We ran SevenNet-l3i5 (machine-learned potential) on Na3TaO4 in C2/m and found that its bulk modulus B is 79 GPa.
We ran PET-MAD-S 1.6 (machine-learned potential) on Ta3Mo3Al2C4 in P3m1 and found that its bulk modulus B is 180 GPa.